[MACE-MPA-0 (machine-learned potential)] BaTa2O6 (No. 123) (remark: without LO-TO splitting): ω_max(Γ) = 879 cm^-1
[DFT-HSE06] LaZr3 (No. 187): ΔEf = 0.14 eV/atom